DFT results

formula  symmetry  functional  result
BiKO4Ra  I4mm  r²SCAN  electric field gradient (EFG) V_zz at potassium nuclei 0.162 ×10²¹ V/m²; EFG asymmetry parameter η at the K site 0.00; K NQCC (absolute value) 0.237 MHz; highest ν_NQR(K) 0.118 MHz; electric field gradient (EFG) V_zz at radium nuclei -10.9 ×10²¹ V/m²; EFG asymmetry parameter η at the Ra site 0.00
Ni6BAs2  P-62m  r²SCAN  electric field gradient (EFG) V_zz at boron nuclei -0.34 ×10²¹ V/m²; EFG asymmetry parameter η at the B site 0.00; B NQCC (absolute value) 0.331 MHz; highest ν_NQR(B) 0.166 MHz; electric field gradient (EFG) V_zz at arsenic nuclei 6.03 ×10²¹ V/m²; EFG asymmetry parameter η at the As site 0.00
F7K3La  Cm  r²SCAN  electric field gradient (EFG) V_zz at lanthanum nuclei 6.72 ×10²¹ V/m²; EFG asymmetry parameter η at the La site 0.39; La NQCC (absolute value) 33.5 MHz; highest ν_NQR(La) 7.06 MHz
Rb2Be2Si2O7  Pnn2  r²SCAN  electric field gradient (EFG) V_zz at beryllium nuclei 1.20 ×10²¹ V/m²; EFG asymmetry parameter η at the Be site 0.01; Be NQCC (absolute value) 1.53 MHz; highest ν_NQR(Be) 0.765 MHz; electric field gradient (EFG) V_zz at silicon nuclei 2.79 ×10²¹ V/m²; EFG asymmetry parameter η at the Si site 0.05
Sc4NiZn3  P4/mmm  r²SCAN  electric field gradient (EFG) V_zz at nickel nuclei -0.31 ×10²¹ V/m²; EFG asymmetry parameter η at the Ni site 0.00; Ni NQCC (absolute value) 1.23 MHz; highest ν_NQR(Ni) 0.617 MHz
Ba6O8Po  Fm-3m  r²SCAN  electric field gradient (EFG) V_zz at barium nuclei 15.7 ×10²¹ V/m²; EFG asymmetry parameter η at the Ba site 0.70; Ba NQCC (absolute value) 89.4 MHz; highest ν_NQR(Ba) 48.2 MHz; electric field gradient (EFG) V_zz at polonium nuclei 0.00 ×10²¹ V/m²
Cu2TaZn3  P4/mmm  r²SCAN  electric field gradient (EFG) V_zz at tantalum nuclei 19.7 ×10²¹ V/m²; EFG asymmetry parameter η at the Ta site 0.00; Ta NQCC (absolute value) 1508 MHz; highest ν_NQR(Ta) 323 MHz; electric field gradient (EFG) V_zz at copper nuclei 0.73 ×10²¹ V/m²; EFG asymmetry parameter η at the Cu site 0.00
ZnAu2(CN)8·8H2O  P-1  r2SCAN+rVV10  electric field gradient (EFG) V_zz at zinc nuclei 1.83 ×10²¹ V/m²; EFG asymmetry parameter η at the Zn site 0.88; Zn NQCC (absolute value) 5.39 MHz; highest ν_NQR(Zn) 1.45 MHz